Calculated properties

gas-phase ion-pair formation e⁻ + AsMe2(OSiMe3) → AsMe2⁺ + OSiMe3⁻ + e⁻ by B2GP-PLYP-D3(BJ)//ωB97X-D3(BJ) (remark: not checked against measurements) => thermodynamic threshold (T = 0 K) 8.70 eV
gas-phase dissociative ionization e⁻ + CuCp(OH) → Cu(OH) + Cp⁺ + 2 e⁻ by CCSD(T)//ωB97X-D3(BJ) (remark: not checked against measurements) => thermodynamic threshold (T = 0 K) 10.65 eV
the gas-phase dissociative ionization e⁻ + GaMe(NMe2) → GaMe + NMe2⁺ (rearranged) + 2 e⁻ by PBE0-D3(BJ)//ωB97X-D3(BJ) (remark: not checked against measurements) => thermodynamic threshold (T = 0 K) 7.43 eV
the gas-phase dissociative electron attachment e⁻ + W(O)Et4 → WEt4 + O⁻ by PBE0-D3(BJ)//ωB97X-D3(BJ) (remark: not checked against measurements) => thermodynamic threshold (T = 0 K) 4.88 eV
gas-phase reaction e + Ru(CO)$_3$(OH$_2$) → H$_2$O⁺ + Ru(CO)$_3$ + 2e by CCSD(T)//ωB97X-D3(BJ) (remark: not checked against measurements; some of this molecule's thresholds have a large triples correction) => thermodynamic threshold (T = 0 K) 13.53 eV
gas-phase dissociative ionization e⁻ + CrCp(NH2) → CrCp⁺ + NH2 + 2 e⁻ by B2GP-PLYP-D3(BJ)//ωB97X-D3(BJ) (remark: not checked against measurements) => thermodynamic threshold (T = 0 K) 9.96 eV
gas-phase dissociative electron attachment e⁻ + AsMe2(tBu) → AsMe(tBu)⁻ + CH3 by PBE0-D3(BJ)//ωB97X-D3(BJ) (remark: not checked against measurements) => thermodynamic threshold (T = 0 K) 1.94 eV
gas-phase ion-pair formation e⁻ + ScEt2(NH2) → ScEt2⁺ (rearranged) + NH2⁻ + e⁻ by r2SCAN-D4//ωB97X-D3(BJ) (remark: not checked against measurements) => thermodynamic threshold (T = 0 K) 8.95 eV